DFT results

* the reaction ScCp2Cl* + AlI3* → ScCp2* + AlClI3* on Al/Sc-terminated Al3Sc(111): rev-vdW-DF2 (remark: this method puts whole depositions too far uphill) reaction energy at infinite separation of the adsorbed species 0.76 eV
* amorphous InGaZnO4 generated with a cooling rate of 3 K/ps, In atom (bonded to 6 O; 3.90 Å from the defect) at an O vacancy holding one H (charge +1; as H on metal; the missing O was bonded to 1 In, 1 Ga and 1 Zn; nearest metals In at 1.7 Å, Ga at 2.1 Å, Zn at 2.2 Å, Zn at 2.8 Å and Ga at 3.0 Å): LAK on r²SCAN geometries (remark: such values missed their lab check, which had only other elements; a learned potential made the glass) QCC C_Q for In-115 160 MHz
* bare Cu(111), tetrakis(dimethylamido)hafnium adsorbed on a full inhibitor layer of 1,3-dimethylimidazol-2-ylidene (bound by IMe → C5H7N2* + ½ H2; 3.4 per nm²), 1.48 nm² cell: rev-vdW-DF2//r²SCAN+rVV10 (remark: not checked against measurements) molecular ΔE_ads (negative for binding) -0.61 eV
* amorphous In-Ga-Zn-O (In:Ga:Zn = 2:3:1), O atom (neighbours Ga at 1.83 Å (which has 4 O), Zn at 1.93 Å (5 O), In at 2.09 Å (4 O); 3.13 Å from the defect) at an O vacancy (charge +1; the missing O was bonded to 3 In; nearest metals In at 2.0 Å, In at 2.1 Å, In at 2.5 Å, Zn at 3.4 Å and Ga at 3.5 Å): r2SCAN meta-GGA (remark: a learned potential made the glass; this form is never the stable one in HSE06) integrated s spin density within the atom's PAW sphere 0.004 electrons, p-orbital spin population in the atom's PAW sphere 0.050 electrons
* inward diffusion of H at the Ni-terminated δ-Ni2Si(100) surface, axes b < a < c, 1.9 H atoms/nm², from its most stable site on the surface to that up to 2.15 Å deep, no tunneling: rev-vdW-DF2 + harmonic transition-state theory (remark: not checked against measurements) log₁₀(k/s⁻¹) at 200 °C 2.4, log₁₀(k/s⁻¹) at 300 °C 4.3, log₁₀(k/s⁻¹) at 400 °C 5.6
* niobium metal, vacancy-mediated Ag diffusion on the Nb sublattice, path: the lowest for long-range travel: DFT (PBEsol) (remark: this method makes the host too soft in shear; a rival form or path lies close; this method missed its lab check) migration barrier at a hydrostatic volumetric strain of -1.5% 0.681 eV, migration barrier at a hydrostatic volumetric strain of +1.5% 0.647 eV, activation energy for migration in the most favorable orientation, (110) biaxial strain of -2% 0.568 eV, activation energy for migration in the most favorable orientation, (110) biaxial strain of +2% 0.605 eV, lowest migration barrier over all orientations with uniaxial stress along [100] giving -1% strain 0.668 eV, lowest migration barrier over all orientations with uniaxial stress along [100] giving +1% strain 0.671 eV
* indium zinc oxide (amorphous, 2 In per 1 Zn), O atom (bonded to 2 In and 2 Zn; 3.87 Å from the defect) at an O vacancy holding one H (charge +1; as H on metal; the missing O was bonded to 3 In and 1 Zn; nearest metals Zn at 2.2 Å, In at 2.2 Å, In at 2.3 Å, In at 2.3 Å and Zn at 3.4 Å): r2SCAN meta-GGA (remark: such values missed their lab check; a learned potential made the glass) C_Q (e²qQ/h) of ¹⁷O 1.99 MHz, asymmetry parameter η of the electric field gradient tensor 0.81
* amorphous Si2N2O with 1.7 NH2, 3.4 OH and 3.4 NH per nm², reacted MeCHO (turned into C2H6NO (with NH2 from the slab, on Si)), coverage 0.85 per nm²: r²SCAN on r²SCAN+rVV10 geometries (remark: one small patch, and a learned potential made the glass; the surface is metastable, as it has a lower form; other products may be lower) ΔE_vac relative to the adsorbate-free surface -0.15 eV
* rutile cell of 16 TiO2 formula units with 2 Ti replaced with Al and 1 O atom removed, lowest-energy arrangement considered, (110) film with in-plane lattice parameters fixed to those of SnO2, SG P1: r²SCAN+rVV10 (remark: not checked against measurements; the rutile cell can't hold a distortion that may lower it; for one orientation of the dopants) fractional contribution of oxygen to the valence band edge 0.99, fraction of Ti character at the bottom of the conduction band 0.92, fraction of O character at the bottom of the conduction band 0.07
* Y,Nb-codoped polar orthorhombic HfO2 (Pca2₁) with 6.25% Y and 6.25% Nb on the cation sites, fully relaxed at zero stress, one Hf28Y2Nb2O64 special quasirandom structure, uniform switching path that exchanges the polar and spacer layers: r2SCAN meta-GGA (remark: not checked against measurements; another path to the same state is lower) switching barrier Eb 54.0 meV per formula unit
* bare Ru(0001), C atom (bonded to 2 H and 2 C; one of 2 alike) of intact adsorbed BuSH, coverage 0.99 per nm²: r²SCAN ΔSCF on r²SCAN+rVV10 geometries (remark: its lab check passed, but had no case like this; at best metastable, as a reacted form is lower; the hole is probably overscreened in this small cell) C 1s XPS peak position on a Fermi-referenced binding-energy scale calibrated with one measured line 284.93 eV
* elemental silicon, interstitial Hf atom, charge +2, spin 1, about C3v symmetry, nucleus: Si with 4 Si at 2.34 to 2.45 Å and 1 Hf at 2.85 Å, 2.85 Å from the atom with the most spin, mean of 3 alike: HSE06 hybrid DFT (remark: the ground state is unsure) spin-up minus spin-down electron count in the atom's Voronoi cell 0.125 electrons, PAW-sphere s spin population of the atom 0.002 electrons, p-orbital spin population in the atom's PAW sphere 0.039 electrons, d-projected spin magnetization within the atom's PAW sphere 0.001 electrons
* wurtzite ZnO(0001) surface, pre-fluorinated with 5.6 bridging F per nm², onto which 5.5 HF per nm² have been adsorbed, 1.08 nm² supercell: rev-vdW-DF2//r²SCAN+rVV10 (remark: a rebuilt layer, which a real surface needn't reach; the polar slab has an unscreened field) shift of the vacuum level from the unmodified surface, relative to the potential deep in the slab -1.07 eV
* the reaction CCHCHCHCCHC* → CHCCHCHCHC* + C* on Ir(111): optB88-vdW//rev-vdW-DF2 (remark: not checked against measurements) reaction energy at infinite separation of the adsorbed species 0.15 eV
* 2H-tungsten(IV) selenide, interstitial Ag atom: DD-RSH-CAM (remark: a lower state may be missing; this method missed its lab check) most positive stable charge 1 e, lower end of the stable charge-state range 0.00 e
* AlH(CH3)Cl(a) → AlH(CH3)(a) + Cl(a) on the Al-terminated (100) face of RuAl: RPBE//rev-vdW-DF2 ETS − EIS, with the adsorbed reactant as initial state 0.56 eV, transition-state energy relative to the gas-phase reactant -1.06 eV
* the gas-phase ion-pair formation e⁻ + c-C4H3F5 → C4H3F4⁺ (SMILES F[C]1CC(F)C1(F)F) + F⁻ + e⁻, parent molecule: 1,1,2,2,3-pentafluorocyclobutane: PBE0-D3(BJ)//ωB97X-D3(BJ) (remark: not checked against measurements) Eth (thermochemical, 0 K) 10.26 eV
* Al_Co defect 1.9 Å beneath the Co/Si-terminated (110) surface of CoSi2: r²SCAN+rVV10 on rescaled rev-vdW-DF2 geometries (remark: the same calculation in rev-vdW-DF2 missed its lab check on pure metals; metastable, as the impurity lies lower away from the site) reaction energy for substituting Al for Co, consuming solid Al and forming ferromagnetic solid Co 2.23 eV, segregation energy relative to the equivalent site 3.8 Å below the surface (negative if this site is favored) -0.11 eV
* CNH adsorbed on Al/Ir-terminated IrAl(110): rev-vdW-DF2 (remark: this method missed its lab check) reaction energy to form it from the gases CH4, NH3 and H2 1.50 eV
* gas-phase reaction SiF3(OMe) → SiHF3 + HCHO: PBE0-D3(BJ) (remark: not checked against measurements) ΔH_rxn at 298 K 204.8 kJ mol⁻¹, entropy change of the reaction at 298 K and 1 bar 145 J/(mol K)
* hydroxylated α-Al2O3(0001) surface with 15.3 bridging OH groups per nm², band of the bend of OH bonded to two Al and Hf (mixed with the rock of CH3 bonded to O; the highest in wavenumber of 3 such; one mode per cell) at the reacting site after the step O-H* + Hf(MeCp)2Me(OMe) → O-Hf(MeCp)2(OMe)* + CH4, 1.4 nm² surface cell: DFT (PBEsol) (remark: such values missed their lab check in r2SCAN+rVV10; the product may have lower forms) harm. freq. 1116 cm⁻¹
* β-gallia (space group C2/m, #12), interstitial Cu atom, net charge +1 e: r2SCAN meta-GGA on-site spring constant k_min of copper in the most compliant direction 2.0 eV/Å², middle eigenvalue of the on-site force-constant matrix of Cu 6.4 eV/Å², Cu self-force constant along the stiffest principal axis 37.4 eV/Å²
* adsorbate-free Mo(110), Cl atom (bonded to Si; one of 2 alike) of intact adsorbed Si2Cl6, coverage 0.89 × 10¹⁴ cm⁻²: RPBE ΔSCF on r²SCAN+rVV10 geometries (remark: its lab check passed, but had no case like this; at best metastable, as a reacted form is lower; a charge-transfer final state, so the main line may lie higher) Cl 2p3/2 XPS peak position on a Fermi-referenced binding-energy scale calibrated with one measured line 200.43 eV
* 4H-carborundum, C interstitial complexed with an interstitial H atom, 4H polytype, charge +1, Cs symmetry, local vibrational mode: the 6th highest of 6, in a phonon gap: r2SCAN meta-GGA (remark: its lab check passed, but had no case like this) harm. freq. 648 cm⁻¹
* indium interstitial in hydrogenated silicon nitride glass (SiN:H), 20 at.% hydrogen, +3 charge state, Fermi level at the middle of the gap, averaged over supercells using the most stable site in each: r²SCAN+rVV10 on r²SCAN geometries (remark: not checked against measurements; the glass is a bond-switching model; the guest binds to a flaw of the glass in some cells) solution energy with bulk indium as the reference state 4.77 eV, solution energy relative to a free In atom 2.13 eV
* amorphous In-Ga-Zn-O (In:Ga:Zn = 1:3:6), O atom (bonded to 3 Zn; 3.12 Å from the defect) at an O vacancy holding one H (charge +1; as H on metal; the missing O was bonded to 2 Ga and 2 Zn; nearest metals Ga at 1.9 Å, Zn at 2.1 Å, Zn at 2.5 Å, Ga at 3.0 Å and Zn at 3.1 Å): HSE06 on r²SCAN geometries (remark: such values missed their lab check; a learned potential made the glass) C_Q (e²qQ/h) of ¹⁷O 4.82 MHz
* ionizing collision of an electron with a free HfCl(OH)3 molecule producing Hf(OH)3 + Cl⁺ + 2e: B2GP-PLYP-D3(BJ)//ωB97X-D3(BJ) (remark: not checked against measurements) Eth (thermochemical, 0 K) 18.27 eV
* t-Hf0.5Zr0.5O2 (101) slab in vacuum (P42/nmc, 2 cation layers), indexed on a 3.6 × 3.6 × 5.2 Å cell, Hf and Zr in alternate planes, in-plane lattice relaxed, with areas as cut, bare: r²SCAN+rVV10 (remark: not checked against measurements; the film left that phase as it relaxed, and what it became depends on the search) surface excess energy per unit area relative to the parent crystal, averaged over both sides 1.060 J m-2, relative energy ΔE referenced to monoclinic P21/c bulk 840.4 meV per cation, abs(E_vac(top face) − E_vac(bottom face)) 0.00 eV
* the product complex of the gas-phase protolysis Mo(CH2CHCH2)Cp(CO)2 + N2H4 → Mo(CH2CHCH2)(NH2NH)(CO)2 + CpH, singlet: ωB97M-V//ωB97X-D3(BJ) (remark: not checked against measurements) enthalpy change from the free reactants at 298 K 104.5 kJ mol⁻¹
* fifth transition state in the aqueous cleavage of the Si-N bond of Si(NH2)2F-NHSiH3 (a cluster model of silicon nitride) by H3PO4 with H3O⁺, 3 further explicit waters, etchant at 1 mol/L, its parts already together, associative path; at this point: H transfer: B3LYP-D4/C-PCM silicon–nitrogen separation along the bond to the leaving group 1.936 Å, magnitude of the imaginary vibrational frequency 709 cm⁻¹
* bare (001) surface of the monoclinic polymorph of HfO2, ordered monolayer of the carboxylic acid C12H24O2 (R-COOH → RCOO* + H*, R = undecyl, H* on a surface anion), 3.79 × 10¹⁴ molecules/cm², 1 per cell: rev-vdW-DF2 (remark: this kind of calculation missed its lab check; includes a rearrangement of the surface) monolayer thickness (top atom of the uncoated surface to top atom of the molecules, excluding H) 10.9 Å
* indium gallium oxide (amorphous, 2 In per 1 Ga), O atom (of a hydroxyl; neighbours Ga at 1.91 Å (which has 4 O), Ga at 1.95 Å (5 O); H at 1.016 Å; 1.02 Å from the defect) at interstitial H (charge +1; as a hydroxyl; nearest metals Ga at 2.3 Å, Ga at 2.5 Å, In at 2.7 Å, In at 3.1 Å and In at 3.3 Å): r2SCAN meta-GGA (remark: not checked against measurements; a learned potential made the glass; includes a lasting rearrangement of the glass; without the cell's charged background, about 0.2 eV higher per unit of positive charge; with the core hole its sign may differ) O 1s XPS binding energy shift (initial-state approximation) referenced to the mean of all O sites in the defect-free film 0.44 eV, initial-state chemical shift of the O 1s XPS binding energy from the same atom's defect-free value 0.41 eV